Calculated properties

In1 Rb1 S4 Y2 (P-6m2) | r2SCAN meta-GGA | average volume per atom 26.5 Å³ per atom
Mo1 Nb1 S1 Se3 (P3m1) | GFN1-xTB (tight binding) (remark: doubtful: it relaxed to a cell whose proportions differ from the given one's by over 8%) | calculated energy gap 0.00 eV